Computed values

Q: What does r²SCAN give for CrCo2Pd6 (space group Fmmm)?
A: The V/N is 14.1 Å3/atom.

Q: What does r²SCAN give for BiO2 (bismuth dioxide) (space group I4/m)?
A: The mean Bader effective charge QB of Bi is 2.23 e and the mean Bader effective charge QB of O is -1.11 e.

Q: What does r²SCAN give for Ac5Am (space group Cmmm)?
A: The magnetization is 0.35 T and the P(EF) is 27 %.

Task: estimate the r²SCAN result for HfFeAl (space group Amm2).
Answer: DOS at the Fermi level 0.56 per eV per atom